Calculated properties

r2SCAN gives Cr2MgS4 (Fd-3m) a volume per atom of 18.8 Å3/atom.

r2SCAN gives the (010) face of perovskite BiO3Sr an IP of 5.20 eV.